Calculated properties

HISS gives Cl_C in 4H-silicon carbide (C(h) site, total magnetization 0 μ_B (q = +3) and 1 μ_B (q = +2), metastable structure at q = +3) (remark: this method missed its lab check) a transition level above valence band (+3/+2) of 2.15 eV and a transition level below conduction band (+3/+2) of 1.53 eV.

r2SCAN gives the (Mg_Al + H_i) complex in α-alumina (lowest-energy configuration for each charge state) (remark: the pair may not be bound; not checked against measurements) a transition level above valence band (0/-2) of 5.16 eV, a pressure coefficient of the transition level's height above the valence band (0/-2) of 13 meV/GPa and a pressure coefficient of the transition level's depth below the conduction band (0/-2) of 36 meV/GPa.